Simulation summary

[LDA+U] AsFe2SbO6 (space group R3m) (remark: not the ground state): maximum spin magnetic moment on a single atom = 4.133 μB
[DFT (r2SCAN)] trigonal lanthanum oxide (La2O3) (space group P-3m1), at the lattice parameters of Nd2O3: calculated smallest direct gap = 4.293 eV; vs lab value: La2O3 (C-form, Ia-3): optical gap 5.6 eV (film, onset of strong absorption, UV absorption edge)
[HSE06@PBE] ilmenite-type lithium niobate (space group R-3): calculated energy band gap = 5.90 eV; vs lab value: LiNbO3 (R3c): optical gap 3.8 eV (single crystal, onset of fundamental absorption, approximate)
[DFT (r2SCAN)] rhombohedral ordered In1.5Ga0.5O3 (space group R3), (0001)-plane biaxial strain: +1%: atomic volume = 12.1 Å^3/atom
[DFT-PBE] tetragonal iron nickel boride FeNiB2 (space group I-4m2), (110)-plane biaxial strain: -4.5%: DOS within ~0.2 eV of E_F = 0.531 states/eV per atom, spin polarisation of the electronic states near the Fermi level = -53.34 %, maximum spin magnetic moment on a single atom = 0.973 μB
[DFT-PBE] monoclinic PbGeI4 (space group C2/m): harmonic average of the effective mass of holes over crystal directions = 0.703 m_0
[DFT-PBE] In (space group R-3m): DOS within ~0.4 eV of E_F = 0.454 states/eV per atom, highest zone-center phonon frequency of the computed cell = 111.2 1/cm
[DFT-PBEsol] indium monosulfide (InS), sheet, biaxial strain ε_∥ = +1.6%: valence band maximum below the vacuum level = 6.31 eV
[PBE+D3(BJ)] trigonal WSnS2Se2 (space group P3m1): crystal density = 6.964 g/cm3, average nearest-neighbor distance = 2.553 Å, unit-cell parameter a = 3.424 Å, c-axis length = 12.32 Å, ⟨d_NN⟩ (W site, 6-fold coordination) = 2.519 Å
[B3LYP] rock-salt potassium bromide, under an applied pressure of 1 GPa: calculated smallest direct gap = 6.056 eV; vs lab value: KBr (Fm-3m) at ambient pressure: band gap 7.5 eV
[DFT (LDA)] monoclinic Ni3CoGeSi3 (space group Pm), (001)-plane biaxial strain: +1.2%: unit-cell parameter a = 5.238 Å, unit-cell edge length b = 3.263 Å, c-axis length = 5.582 Å, crystal density = 6.822 g/cm3, average nearest-neighbor distance = 2.263 Å, shortest Si–X distance (X in the first shell) = 2.242 Å
[PET-OMat-S+D3(BJ) (machine-learned potential)] hexagonal indium gallium antimonide InGa2Sb3 (space group P63mc): atomic volume = 30.9 Å^3/atom
[DFT-PBEsol] CaMgTe2 (space group P3m1), +3.6% biaxial strain in the (0001) plane, other dimensions held: total energy per atom referenced to zero strain = 17.68 meV atom⁻¹, ⟨σ_∥⟩ (tension positive) = 1.952 GPa
[HSE06@PBE] monoclinic ordered Ga0.25Al0.75As (space group Cm), [001], [010] shear strain component = +4.5%: calculated energy band gap = 1.60 eV; vs lab value: unstrained Ga0.25Al0.75As (alloy, F-43m): band gap 2.0 eV (300 K, indirect, Schottky barrier photoresponse)
[DFT-PBE] rhombohedral ZrBaPCl (space group R3m) (remark: doubtful: it includes the strain energy of another functional's geometry): formation enthalpy = -1.28 eV/atom
[DFT (LDA)] tetragonal lanthanum yttrium scandium oxide LaYSc2O6 (space group I-42m): average ε_∞ = 5.134
[DFT (r2SCAN)] monoclinic barium yttrium iron oxide Ba6Y2Fe4O15 (space group C2): maximum spin magnetic moment on a single atom = 3.960 μB
[RPBE] cubic barium titanium tin oxide Ba2TiSnO6 (space group Fm-3m): calculated smallest direct gap = 2.574 eV
[GFN1-xTB (tight binding)] orthorhombic ordered Mo0.75W0.25Se2 (space group Pmm2), (010)-plane biaxial strain: +1.5%: atomic volume = 20.3 Å^3/atom
[optB86b-vdW] Ti4ZnSnN2 (space group P-6m2), -0.5% biaxial strain in the (0001) plane: atomic volume = 13.6 Å^3/atom
[DFT (r2SCAN)] germanium selenide (GeSe), sheet, biaxial strain ε_∥ = +3%: valence band maximum below the vacuum level = 5.08 eV
[DFT-PBEsol] tetragonal ordered Cd0.25Mg0.75O (space group P-4m2) (remark: doubtful): harmonic average of the effective mass of holes over crystal directions = 1.195 m_0
[DFT (r2SCAN)] monoclinic titanium orthosilicate (TiSiO4) (space group C2/m), +3% strain along the [010] axis, no transverse cell relaxation: average nearest-neighbor distance = 1.813 Å, shortest Ti–X distance (X in the first shell) = 1.911 Å, longest Ti bond length in the first coordination shell = 1.963 Å
[PBE+D3(BJ)] orthorhombic ordered Mg0.5Zn0.5O (space group Pmn21), +3% strain applied along the [010] axis (remark: doubtful): harmonic average of the effective mass of holes over crystal directions = 0.927 m_0